Calculated properties

Crystal  Symmetry  Method  Density of states within about 0.2 eV of the Fermi energy [states/eV per atom]
BaTi2P2  I4/mmm  DFT-HSE06  0.577